First-principles data

| Formula | Space group | System | expt. | Theory | Remark | Surface formation energy [J m⁻²] |
|---|---|---|---|---|---|---|
| orthorhombic YFe5B2 (yttrium iron boride) | Immm | (001) surface plane | - | r²SCAN | - | 2.33 |
| orthorhombic intermetallic SmSnBi(130) surface | Cmcm | - | - | r²SCAN+rVV10 | - | 0.92 |
| tetragonal Mg2TiO4(103) surface | - | - | - | r²SCAN | may be polar | 1.57 |
| tetragonal intermetallic Cr8Re(101) surface | I4/mmm | - | - | r²SCAN | - | 2.80 |
| orthorhombic Sr3Bi2O (strontium bismuth oxide) | Cmcm | (110) surface plane | - | r²SCAN+rVV10 | - | 0.65 |
| Sr2Ge3 | Cmcm | (131) surface | - | r²SCAN | - | 0.51 |
| orthorhombic intermetallic BaPtZn2(112) surface | Cmcm | - | - | r²SCAN | - | 0.72 |
| orthorhombic Sr2Au3As (strontium gold arsenide) | Fmmm | (102) surface plane | - | r²SCAN | - | 0.63 |
| Y2N | P-3m1 | (01-13) surface | - | r²SCAN+rVV10 | - | 1.26 |
| tetragonal Gd2AsO5(111) surface | P4/n | - | - | r²SCAN | - | 0.93 |
| LiCa4B3N6 | Im-3m | (110) surface | - | r²SCAN | may be polar | 1.59 |
| hexagonal intermetallic ScPdSn(10-11) surface | P-62c | - | - | r²SCAN | - | 1.23 |
| Ni7InAs2 | I4/mmm | (103) surface, no spin | - | r²SCAN+rVV10 | - | 1.65 |
| tetragonal intermetallic Zr5Al3(411) surface | I4/mcm | - | - | r²SCAN | - | 1.81 |
| zinc-blende InAs(100) surface | F-43m | - | InAs (F-43m): surface energy 0.43 J/m² (single crystal, (110) face, indentation) | r²SCAN+rVV10 | - | 0.87 |
| Sc2S3 | Fddd | (102) surface | - | r²SCAN | - | 0.68 |
| hexagonal intermetallic HoNiCu4(0001) surface | P-6m2 | spin-restricted | - | GGA-PBEsol | - | 1.79 |
| monoclinic Ba2W3O10 (barium tungsten oxide) | C2/m | (100) surface plane | - | r²SCAN | - | 0.63 |
| La3ZnO | Imma | (110) surface | - | r²SCAN | - | 0.93 |
| monoclinic Zn3Ta2O8 (zinc tantalum oxide) | C2/c | (111) surface plane | - | r²SCAN | - | 0.90 |
| monoclinic Cu2ZrTe3 (copper zirconium telluride) | C2/m | (100) surface plane | - | GGA-PBEsol | - | 0.31 |
| orthorhombic Sr2Al6O11 (strontium aluminum oxide) | Pnnm | (001) surface plane | - | r²SCAN | - | 1.74 |
| rhombohedral intermetallic Y3Rh4Hg(10-11) surface | R-3m | - | - | r²SCAN | - | 1.52 |
| Sr3SbBO3 | P63/mmc | (11-28) surface | - | r²SCAN+rVV10 | - | 0.96 |
| cubic ordered In0.75Ga0.25Sb(331) surface | P-43m | - | - | r²SCAN+rVV10 | - | 0.67 |
| α-Ta5Si3 | I4/mcm | (112) surface | - | r²SCAN | - | 2.55 |
| orthorhombic W2SiB2(041) surface | Cmmm | - | - | r²SCAN | - | 1.62 |
| monoclinic Ti4ON(001) surface | P2/m | - | - | r²SCAN | - | 2.17 |
| tetragonal BaNi2Si2 (barium nickel silicide) | I4/mmm | (105) surface plane, spin-restricted | - | r²SCAN | - | 0.84 |
| hexagonal YScB4 (yttrium scandium boride) | P6/mmm | (20-23) surface plane | - | r²SCAN | - | 2.26 |
| monoclinic Sr2Ta2O7 (strontium tantalum oxide) | C2/m | (111) surface plane | - | r²SCAN | - | 0.79 |
| TmLu2Fe9 | R-3m | (11-26) surface | - | r²SCAN | - | 1.90 |